* Mg2Al3Ge (space group R-3m, rhombohedral): r2SCAN mean atoms-in-molecules (AIM) charge on Mg 1.54 e, mean atoms-in-molecules (AIM) charge on Al -0.29 e, mean atoms-in-molecules (AIM) charge on Ge -2.23 e
* half-Heusler MgNiSb: r2SCAN Drude plasma energy ħΩ_p 5.92 eV, RMS Fermi velocity 7.22 ×10⁵ m/s, resistivity–mean free path product (ρλ) 10.4 ×10⁻¹⁶ Ω m²
* La2AgZn3Ge4 (space group P-4m2, tetragonal): r2SCAN Drude plasma energy ħΩ_p 4.43 eV, RMS Fermi velocity 9.81 ×10⁵ m/s, resistivity–mean free path product (ρλ) 26.8 ×10⁻¹⁶ Ω m², smallest intraband plasma frequency 1.63 eV, Drude plasma energy (maximum over directions) 5.30 eV, resistivity scaling figure of merit ρλ for the best axis 19.3 ×10⁻¹⁶ Ω m²
* Nd2(CO3)3 (space group I2_13, cubic): r2SCAN (remark: 4f levels left out) energy above hull (E_hull) 0.0 meV/atom, crystal density 3.76 g/cm³